First-principles data

Crystal, Symmetry, Case, Method, Remark, Specific surface energy [J m⁻²], observed
C3 Ga1 Ge3 N1(010) surface, Pm, -, DFT-r2SCAN, -, 2.35, -
Ag2 Be1 S4 Sn1(112) surface, I-42m, -, r²SCAN+rVV10, may be polar, 0.62, -
Cs2 Rb1 Te3(11-1) surface, C2/m, -, DFT-r2SCAN, -, 0.14, -
Rh1 Sc5(101) surface, C2/m, -, DFT-PBEsol, perhaps lowered by a distortion, 1.23, -
Cd2 Mg1 Te3(13-3) surface, Cc, -, r²SCAN+rVV10, -, 0.41, -
N4 Y5(01-14) surface, P-3m1, -, DFT-r2SCAN, -, 1.06, -
Al3 Mn1 Ta2(21-31) surface, R-3m, -, DFT-r2SCAN, -, 2.26, -
Ca2Au7Al3, P-6m2, (11-22) surface, DFT-r2SCAN, -, 0.76, -
Ag2 As1 S2(110) surface, Pc, -, r²SCAN+rVV10, -, 0.50, -
In1 N1 Ti1 Zr1(10-10) surface, P-3m1, -, DFT-r2SCAN, -, 1.43, -
Nb1 Si1(010) surface, Cmcm, -, DFT-r2SCAN, -, 1.74, -
Ge2 Ir2 Th1(103) surface, P4/nmm, -, DFT-r2SCAN, -, 1.50, -
Li1 Na1 S2 Zn1(11-22) surface, P3m1, -, r²SCAN+rVV10, -, 0.63, -
Ir2 Si2 U1(104) surface, I4/mmm, -, DFT-r2SCAN, -, 1.88, -
alpha-Fe2O3(10-17) surface, -, -, r²SCAN+U, -, 1.51, Fe2O3 (R-3c): mean surface energy = 1.357 J/m²
Al4 Ga2 O9(01-12) surface, P-3c1, -, DFT-r2SCAN, -, 1.79, -